| formula | system | method | remark | result |
|---|---|---|---|---|
| near-interface Si vacancy in HfSiO4/Si(001) | interface 1: upper (001) face of Si next to HfSiO4, distance into Si: 4.6 Å, site coordination: 4 Si | HSE06 | one site in one model; this method missed its lab check | isotropic Si-29 hyperfine coupling of the atom with the most spin (charge state -1) -328.9 MHz |
| C vacancy with added H near the interface of nitrided SiO2 on the polar faces of 4H-SiC | 3.8 Å inside 4H-SiC at interface 1 with nitrided SiO2 (Si face, (0001)) | HSE06 | one site in one model; this method missed its lab check | isotropic Si-29 hyperfine coupling of the atom with the most spin (charge state 0) -393.9 MHz |